Calculated properties

NiPt₂Ru₃ (C2/m)
functional: PBEsol
volume per atom: 13.5 Å³ per atom